Calculations on ZrPSe (Immm) with HSE06 yield a density of states within about 0.2 eV of the Fermi level of 0.132 states/eV per atom.

With PBEsol, we obtain for ordered V3Mo0.5W1.5 (Amm2) (remark: without LO-TO splitting) a highest zone-center phonon of 301 cm-1.

With MACE-MPA-0+D3(BJ) (machine-learned potential), we obtain for ZrSn2S6 (R-3) (remark: without LO-TO splitting) a highest zone-center phonon of 325 cm-1.

With AM05, we obtain for intermetallic Cs2SrMgBi2 (P-4m2) (remark: without LO-TO splitting) a highest zone-center phonon of 175 cm-1.

Calculations on Cr2WNi9 (P-3m1) with PBEsol+SOC yield a density of states within about 0.4 eV of the Fermi level of 0.983 states/eV per atom, a largest spin moment on one atom of 2.625 μB and a largest orbital moment on one atom, in size of 0.045 μB.

With PBEsol, we obtain for ordered PdIn0.5Al0.5 (P6_3/mmc) a bulk modulus of 139 GPa.

With r²SCAN, we obtain for In3Al3Sb2As4 (P3m1) ((11-20) plane strained biaxially by -1%) a volume of 27.4 Å³/atom.

Calculations on Au2SnSb (gold tin antimonide) (R-3m) with MS-PBEl yield a density of states within about 0.2 eV of the Fermi level of 0.452 states/eV per atom and a mean Fermi velocity of 10.39 10⁵ m/s.

Calculations on intermetallic Ti2Ir3RhSn2 (C222) with r2SCAN+SOC yield a density of states within about 0.4 eV of the Fermi level of 0.387 states/eV per atom and an energy of mixing from TiRh2Sn and TiIr2Sn in the I4/mmm structure of -6.198 meV/atom.

With PBEsol, we obtain for LaYSe3 (Pnma) a volume of 27.3 Å³/atom.

With HSEsol, we obtain for AlInGa4P2As4 (C222) a hole mass (harmonic mean over directions) of 0.189 m_e, a shear modulus (Hill average) of 46.49 GPa, a Young's modulus (Hill average) of 116.8 GPa, a highest zone-centre vibration of the computed cell of 390.7 cm⁻¹, an energy of mixing from InGa2PAs2 and AlGa2PAs2 in the I-4m2 structure of -0.048 meV/atom and a Poisson's ratio (Hill average) of 0.256.

Calculations on Li3NbO4 (I4/mmm) (+0.75% biaxial strain in the (110) plane) with r²SCAN yield a lowest optical phonon at the zone centre (negative if imaginary) of -162.4 cm⁻¹, a mean electronic relative permittivity of 4.496 and a long-wavelength refractive index (mean over directions) of 2.120.